{"formula": "SnIn₅", "sg": "R32", "xc": "DFT (PBEsol)", "remark": "doubtful: the k-mesh, or the interpolation on it, may be too coarse", "DOS within ~0.2 eV of E_F [states/eV per atom]": 0.494}
{"formula": "CoMnPr", "sg": "Ima2", "xc": "DFT (PBE)", "remark": "doubtful", "DOS within ~0.2 eV of E_F [states/eV per atom]": 2.304}
{"formula": "VTaN₂", "sg": "P3̄m1", "xc": "LAK", "DOS within ~0.2 eV of E_F [states/eV per atom]": 0.402, "average v_F [10⁵ m/s]": 2.855}
{"formula": "Zn₃CTe", "sg": "P3m1", "case": "fixed Zn₃CSe cell", "xc": "DFT (PBEsol)", "DOS within ~0.2 eV of E_F [states/eV per atom]": 0.171}
{"formula": "WMo", "sg": "Cmmm", "case": "+0.8% uniaxial strain along [001]", "xc": "DFT (PBE)", "DOS within ~0.2 eV of E_F [states/eV per atom]": 0.550, "average v_F [10⁵ m/s]": 7.608, "E_strained − E_unstrained [meV/atom]": 1.050, "uniaxial tensile stress (negative in compression) [GPa]": 2.536}
{"formula": "TaWS₄", "case": "sheet", "xc": "DFT (PBEsol)", "DOS within ~0.2 eV of E_F [states/eV per atom]": 0.410}
{"formula": "Nb₂Ta₂CN₃", "sg": "P3m1", "case": "+0.5% biaxial strain parallel to (0001)", "xc": "DFT (PBEsol)", "DOS within ~0.2 eV of E_F [states/eV per atom]": 0.264}
{"formula": "HfZrN2", "sg": "P4/mmm", "xc": "DFT (PBE)", "DOS within ~0.2 eV of E_F [states/eV per atom]": 0.320, "average v_F [10⁵ m/s]": 9.806, "polycrystalline shear modulus in the Voigt-Reuss-Hill approximation [GPa]": 153.4, "Young's modulus (Voigt–Reuss–Hill average) [GPa]": 384.6, "elastic stiffness coefficient c11 [GPa]": 456.5, "elastic stiffness coefficient c12 [GPa]": 206.5}
{"formula": "Sc₂TiMg", "sg": "Pmm2", "case": "P = 8 GPa", "xc": "DFT (PBE)", "DOS within ~0.2 eV of E_F [states/eV per atom]": 1.462}
{"formula": "NiFeMn", "sg": "P3m1", "case": "-0.75% [0001] uniaxial strain", "xc": "DFT (PBEsol)", "DOS within ~0.2 eV of E_F [states/eV per atom]": 1.259, "average v_F [10⁵ m/s]": 2.822, "E_strained − E_unstrained [meV/atom]": 1.021, "uniaxial tensile stress (negative in compression) [GPa]": -3.917}
{"formula": "PtZrSi₂", "sg": "Pmc2₁", "case": "-2% [010] uniaxial strain", "xc": "DFT (PBE)", "DOS within ~0.2 eV of E_F [states/eV per atom]": 0.505}
{"formula": "Li2Ag3", "sg": "I4/mmm", "case": "+0.8% biaxial strain in the (001) plane", "xc": "DFT (PBEsol)", "remark": "doubtful: the k-mesh, or the interpolation on it, may be too coarse", "DOS within ~0.2 eV of E_F [states/eV per atom]": 0.284}